DFT results

1. gallium mononitride (GaN), Pb-for-Ga substitution (Pb_Ga), total magnetization (μB): 1 for q = 0, 0 for q = -1: HISS (remark: such barriers missed their lab check, and real ones can be far lower) classical e⁻ capture barrier (CCD curve crossing, q_initial = 0) 0.01 eV, electron capture barrier from Marcus theory (initial charge state 0) 0.01 eV
2. 4H-carborundum in P63mc, hexagonal, P-H pair (P_Si–H_i), hexagonal Si site, spin moment 1 μB in charge state +1 and 0 μB in charge state 0, metastable in charge state +1: HISS (remark: one charge is never the lowest (negative U); such barriers missed their lab check, and real ones can be far lower) classical e⁻ capture barrier (CCD curve crossing, q_initial = +1) 1.90 eV, electron capture barrier from Marcus theory (initial charge state +1) 0.92 eV, ΔE_b for hole capture, q = 0 (classical, from potential energy curves along the configuration coordinate) 0.00 eV, Marcus barrier height for hole trapping at the defect with charge 0 0.00 eV
3. elemental silicon (Si), vacancy-vacancy pair (Va_Si–Va_Si), total magnetization (μB): 1 for q = +1, 0 for q = 0: r2SCAN (remark: may be a broken-symmetry spin state; from an extrapolated curve; such barriers missed their lab check, and real ones can be far lower) classical e⁻ capture barrier (CCD curve crossing, q_initial = +1) 2.04 eV
4. beta-Si3N4 in P63/m, Ge on N's site, on the N site with 3 Si neighbours at a mean 1.74 Å, net spin 1 μB at charge -2 and 0 μB at charge -3: HSE06 (remark: it has rearranged away from the named sites; one charge is never the lowest (negative U); such barriers missed their lab check, and real ones can be far lower) classical e⁻ capture barrier (CCD curve crossing, q_initial = -2) 0.14 eV, electron capture barrier from Marcus theory (initial charge state -2) 0.13 eV, Marcus barrier height for hole trapping at the defect with charge -3 1.95 eV
5. alpha-aluminum(III) oxide in R-3c, rhombohedral, O self-interstitial (O_i), total magnetization (μB): 2 for q = +2, 1 for q = +1: HISS (remark: the same atoms are lower as another defect; the spin is unsure; such barriers missed their lab check, and real ones can be far lower) ΔE_b for hole capture, q = +1 (classical, from potential energy curves along the configuration coordinate) 0.23 eV
6. monoclinic hafnium(IV) oxide in P21/c, monoclinic, Pb-for-Hf substitution (Pb_Hf), total magnetization (μB): 0 for q = 0, 1 for q = -1: DD-r2SCAN (remark: one charge is never the lowest (negative U); the host also self-traps holes; such barriers missed their lab check, and real ones can be far lower) ΔE_b for hole capture, q = -1 (classical, from potential energy curves along the configuration coordinate) 1.79 eV, Marcus barrier height for hole trapping at the defect with charge -1 1.35 eV
7. α-quartz silicon(IV) oxide in P3221, trigonal, Os-for-Si substitution (Os_Si), total magnetization (μB): 2 for q = -2, 3 for q = -3: HISS (remark: a lower electronic state was found; an unsure charge correction; such barriers missed their lab check, and real ones can be far lower) classical e⁻ capture barrier (CCD curve crossing, q_initial = -2) 0.05 eV, electron capture barrier from Marcus theory (initial charge state -2) 0.04 eV
8. aluminium nitride (AlN), C-for-N substitution (C_N), total magnetization (μB): 1 for q = +4, 0 for q = +3: HSE06 (remark: it has rearranged away from the named sites; one charge is never the lowest (negative U); an unsure charge correction; such barriers missed their lab check, and real ones can be far lower) ΔE_b for hole capture, q = +3 (classical, from potential energy curves along the configuration coordinate) 0.15 eV, Marcus barrier height for hole trapping at the defect with charge +3 0.13 eV
9. hafnium zirconate (HfZrO4) in Pc, monoclinic, Pt-for-Hf substitution (Pt_Hf), M_tot = 1 μ_B at q = -1, M_tot = 0 μ_B at q = -2, metastable state at q = -1: r2SCAN (remark: such barriers missed their lab check, and real ones can be far lower) classical e⁻ capture barrier (CCD curve crossing, q_initial = -1) 0.73 eV, electron capture barrier from Marcus theory (initial charge state -1) 0.99 eV
10. hafnon (hafnium(IV) silicate), vacant Hf site (Va_Hf), M_tot = 2 μ_B at q = +2, M_tot = 1 μ_B at q = +1, metastable state at q = +1: DD-r2SCAN (remark: from an extrapolated curve; such barriers missed their lab check, and real ones can be far lower) ΔE_b for hole capture, q = +1 (classical, from potential energy curves along the configuration coordinate) 0.00 eV
11. indium gallium zinc oxide (InGaZnO4) in P2/m, monoclinic, P-for-O substitution (P_O), cation-ordered model, O sublattice site surrounded by 3 In + 1 Zn at 2.12 Å on average, spin moment 0 μB at charge +7 and 1 μB at charge +6, higher-energy local minimum at charge +7: DD-r2SCAN (remark: it has rearranged away from the named sites; one charge is never the lowest (negative U); an unsure charge correction; one vibration describes it poorly; such barriers missed their lab check, and real ones can be far lower) ΔE_b for hole capture, q = +6 (classical, from potential energy curves along the configuration coordinate) 0.02 eV
12. zinc-blende SiGe in F-43m, Re on Si's site, an ordered alloy, net spin 2 μB at charge +1 and 1 μB at charge 0: DD-r2SCAN (remark: such barriers missed their lab check, and real ones can be far lower) ΔE_b for hole capture, q = 0 (classical, from potential energy curves along the configuration coordinate) 0.00 eV, Marcus barrier height for hole trapping at the defect with charge 0 0.00 eV